Calculated properties

Q: What does HSE06 (partly with r2SCAN force constants) + T-matrix and Boltzmann transport give for lithium at an interstitial site in 4H-carborundum (4H, q = +1, without phonon-carrier scattering, isotropic average) (remark: the same calculation in r2SCAN missed its lab check on dopants that give free carriers; the defect's scattering is probably a little low)?
A: The defect concentration for a 10% reduction in lattice thermal conductivity at 300 K is 4.1e+19 cm⁻³ and the defect concentration for a 50% reduction in lattice thermal conductivity at 300 K is 8.5e+20 cm⁻³.